Calculated properties

Task: estimate the PBEsol result for (Al,Mo)-codoped Hf0.5Zr0.5O2 in the non-polar Pbcn phase, with Al on 12.5% and Mo on 6.25% of cation sites (stress-free, one quasi-random Hf13Zr13Al4Mo2O64 cell) (remark: not checked against measurements).
Answer: total energy difference with respect to the polar Pca2_1 polymorph 3.7 meV per formula unit

Task: estimate the LDA result for monoclinic P21/c ZrO2 co-doped with Zn (3.12%) and Mo (3.12%) on the cation sublattice (stress-free, one quasi-random Zr30ZnMoO64 cell) (remark: not checked against measurements).
Answer: total energy difference with respect to the polar Pca2_1 polymorph -36.2 meV per formula unit

Q: What does HSE06 on r2SCAN+rVV10 geometries give for monoclinic (P21/c) ZrO2 with Tm on 12.5% of the cation sites and compensating vacancies on 3.12% of the O sites (stress-free, one quasi-random Zr28Tm4O62 cell) (remark: not checked against measurements)?
A: The total energy difference with respect to the polar Pca2_1 polymorph is -48.4 meV per formula unit.

Q: What does HSE06 on r2SCAN+rVV10 geometries give for (Y,P)-codoped HfO2 in the non-polar Pbcn phase, with Y on 3.12% and P on 3.12% of cation sites (stress-free, one quasi-random Hf30YPO64 cell) (remark: not checked against measurements)?
A: The total energy difference with respect to the polar Pca2_1 polymorph is 7.3 meV per formula unit.

Q: What does PBEsol give for antipolar orthorhombic (Pbca) HfO2 co-doped with 3.12 cat.% Sr and 6.25 cat.% Ta (stress-free, one quasi-random Hf29Ta2SrO64 cell) (remark: not checked against measurements)?
A: The total energy difference with respect to the polar Pca2_1 polymorph is -16.8 meV per formula unit.

Task: estimate the r2SCAN+rVV10 result for antipolar orthorhombic (Pbca) Hf0.75Zr0.25O2 with Ba on 3.12% of the cation sites and compensating vacancies on 1.56% of the O sites (stress-free, one quasi-random Hf23Zr8BaO63 cell) (remark: not checked against measurements).
Answer: total energy difference with respect to the polar Pca2_1 polymorph -20.2 meV per formula unit

Task: estimate the r2SCAN+rVV10 result for (Sr, Nb)-codoped t-HfO2 (P42/nmc) with dopants on 6.25% and 12.5% of cation sites, respectively (stress-free, one quasi-random Hf26Nb4Sr2O64 cell) (remark: this method missed its lab check; the tetragonal cell is distorted, and is tetragonal only on average).
Answer: total energy difference with respect to the polar Pca2_1 polymorph 25.9 meV per formula unit

Task: estimate the r2SCAN+rVV10 result for antipolar orthorhombic (Pbca) HfO2 co-doped with 6.25 cat.% Sr and 6.25 cat.% W (stress-free, one quasi-random Hf28Sr2W2O64 cell) (remark: not checked against measurements).
Answer: total energy difference with respect to the polar Pca2_1 polymorph -17.7 meV per formula unit

Task: estimate the r2SCAN+rVV10 result for (Mg, Ta)-codoped t-HfO2 (P42/nmc) with dopants on 6.25% and 12.5% of cation sites, respectively (stress-free, one quasi-random Hf26Ta4Mg2O64 cell) (remark: this method missed its lab check; the tetragonal cell is distorted, and is tetragonal only on average).
Answer: total energy difference with respect to the polar Pca2_1 polymorph 57.2 meV per formula unit

Task: estimate the r2SCAN result for monoclinic (P21/c) ZrO2 with N on 1.56% of the anion sites and Cl on 1.56% of the anion sites (stress-free, Zr32O62NCl cell) (remark: not checked against measurements).
Answer: total energy difference with respect to the polar Pca2_1 polymorph -52.9 meV per formula unit

Q: What does PBEsol give for monoclinic P21/c Hf0.5Zr0.5O2 co-doped with Al (3.12%) and P (3.12%) on the cation sublattice (stress-free, one quasi-random Hf15Zr15AlPO64 cell) (remark: not checked against measurements)?
A: The total energy difference with respect to the polar Pca2_1 polymorph is -61.4 meV per formula unit.

Task: estimate the r2SCAN+rVV10 result for (La, Mo)-codoped t-ZrO2 (P42/nmc) with dopants on 12.5% and 6.25% of cation sites, respectively (stress-free, one quasi-random Zr26La4Mo2O64 cell) (remark: this method missed its lab check; the tetragonal cell is distorted, and is tetragonal only on average).
Answer: total energy difference with respect to the polar Pca2_1 polymorph -35.4 meV per formula unit

Task: estimate the r2SCAN+rVV10 result for monoclinic P21/c ZrO2 co-doped with Ga (9.38%) and V (9.38%) on the cation sublattice (stress-free, one quasi-random Zr26Ga3V3O64 cell) (remark: not checked against measurements; the polar phase is strongly distorted).
Answer: total energy difference with respect to the polar Pca2_1 polymorph -28.5 meV per formula unit

Task: estimate the PBEsol result for tetragonal (P42/nmc) ZrO2 with Y on 6.25% of the cation sites and Mo on 3.12% of the cation sites (stress-free, one quasi-random Zr29Y2MoO64 cell) (remark: the same calculation in r2SCAN+rVV10 missed its lab check).
Answer: total energy difference with respect to the polar Pca2_1 polymorph 1.2 meV per formula unit

Q: What does HSE06 on r2SCAN+rVV10 geometries give for monoclinic (P21/c) Hf0.75Zr0.25O2 with Ca on 3.12% of the cation sites and compensating vacancies on 1.56% of the O sites (stress-free, one quasi-random Hf23Zr8CaO63 cell) (remark: not checked against measurements)?
A: The total energy difference with respect to the polar Pca2_1 polymorph is -61.4 meV per formula unit.

Task: estimate the r2SCAN+rVV10 result for antipolar orthorhombic (Pbca) HfO2 co-doped with 9.38 cat.% Sc and 9.38 cat.% V (stress-free, one quasi-random Hf26Sc3V3O64 cell) (remark: not checked against measurements).
Answer: total energy difference with respect to the polar Pca2_1 polymorph 5.8 meV per formula unit

Q: What does r2SCAN give for P21/c HfO2 co-doped with 3.12% Sc on the cation sublattice and 1.56% H on the anion sublattice (stress-free, one quasi-random Hf31ScO63H cell) (remark: not checked against measurements)?
A: The total energy difference with respect to the polar Pca2_1 polymorph is -63.8 meV per formula unit.

Q: What does HSE06 on r2SCAN+rVV10 geometries give for antipolar orthorhombic (Pbca) HfO2 co-doped with 3.12 cat.% Al and 3.12 cat.% P (stress-free, one quasi-random Hf30AlPO64 cell) (remark: not checked against measurements; a more distorted form of the stress-free polar phase is lower)?
A: The total energy difference with respect to the polar Pca2_1 polymorph is 2.5 meV per formula unit.

Q: What does LDA give for antipolar orthorhombic (Pbca) HfO2 co-doped with 9.38 cat.% Ga and 9.38 cat.% V (stress-free, one quasi-random Hf26Ga3V3O64 cell) (remark: not checked against measurements)?
A: The total energy difference with respect to the polar Pca2_1 polymorph is 19.0 meV per formula unit.